DFT results

compound & symmetry & functional & result \\
\hline
Hf-Ni-Al compound HfNiAl4 & Cmcm & DFT (r2SCAN) & real part of the dielectric function at 633 nm 4.6; ε″(633 nm) 31 \\
zinc manganese tantalum oxide Zn2MnTa2O8 & C2/c & r²SCAN+U & Néel temperature TN 3.4 K; mean-field ordering temperature 16 K; Curie–Weiss θ -20 K; magnon band width 1.4 meV; speed of the fastest magnons 0.54 km s⁻¹; min. magnon speed 0.22 km s⁻¹ \\
Li2LaCeS4 & P2/m & DFT (r2SCAN) & b-axis hole effective mass 16 m0 \\
ordered LiAg2In0.5Ga0.5 & P4/mmm & DFT (r2SCAN) & number of electrons in occupied 4d states per Ag atom 9.8; occupied Ag 4d band center relative to the Fermi level -5.16 eV; number of electrons in occupied 5s states per In atom 1.4; occupied In 5s band center relative to the Fermi level -5.95 eV; number of electrons in occupied 5p states per In atom 2.8; occupied In 5p band center relative to the Fermi level -2.61 eV \\
C11H10F2O2 & P-1 & r²SCAN+rVV10 & number of electrons in occupied 2p states per F atom 5.2; mean energy of the filled fluorine 2p states measured from the valence band edge -6.13 eV \\
Mn3CAs & Cmcm & DFT (r2SCAN) & average QTAIM charge of Mn 0.86 e; average QTAIM charge of C -1.57 e; average QTAIM charge of As -1.00 e \\
potassium thallium actinium oxide K3TlAc2O6 & C2/m & DFT (r2SCAN) & number of electrons in occupied 6d states per Ac atom 1.1; mean energy of the filled actinium 6d states measured from the valence band edge -1.65 eV; number of electrons in occupied 5f states per Ac atom 0.5; mean energy of the filled actinium 5f states measured from the valence band edge -1.24 eV; number of electrons in occupied 2p states per O atom 4.9; mean energy of the filled oxygen 2p states measured from the valence band edge -1.04 eV \\
K2PuBr2Cl4 & C2/m & r²SCAN+rVV10 & hole eff. mass (a direction) 2.0 m0; b-axis hole effective mass 8.0 m0; mh* (⊥ ab plane) 41 m0 \\
zirconium aluminum arsenide Zr4AlAs & P4/mcc & DFT (r2SCAN) & number of electrons in occupied 4d states per Zr atom 3.1; occupied Zr 4d band center relative to the Fermi level -1.37 eV; number of electrons in occupied 3p states per Al atom 2.4; occupied Al 3p band center relative to the Fermi level -2.02 eV; number of electrons in occupied 4s states per As atom 1.5; occupied As 4s band center relative to the Fermi level -11.92 eV \\
Hf-Nb-Mn compound Hf2NbMn9 & R-3m & DFT (r2SCAN) & Nb NQCC (absolute value) 26.9 MHz; highest NQR transition frequency for Nb 4.34 MHz \\
Ni3Ge2S2 & R-3m & DFT (r2SCAN) & (ρλ)_max (worst transport axis) 20.7 ×10⁻¹⁶ Ω m² \\
Mg2Pd6B & P4/mmm & DFT (r2SCAN) & real part of the dielectric function at 633 nm -9.3; ε″(633 nm) 22 \\
Mg-Au-Ga compound MgAuGa2 & Cmcm & DFT (r2SCAN) & bulk modulus B 86 GPa \\
Ti-Al compound Ti2Al3 & P4/m & DFT (r2SCAN) & interband contribution to ε2 at 3 eV 13; interband contribution to ε2 at 5 eV 11 \\
La3NiSi3 & C2/m & DFT (r2SCAN) & volume per atom 23.1 Å3/atom \\
rubidium thorium bromide Rb3ThBr7 & Cm & r²SCAN+rVV10 & number of electrons in occupied 4p states per Rb atom 6.0; mean energy of the filled rubidium 4p states measured from the valence band edge -9.64 eV; number of electrons in occupied 6d states per Th atom 2.1; number of electrons in occupied 5f states per Th atom 0.6; mean energy of the filled thorium 5f states measured from the valence band edge -1.46 eV; number of electrons in occupied 4p states per Br atom 5.5 \\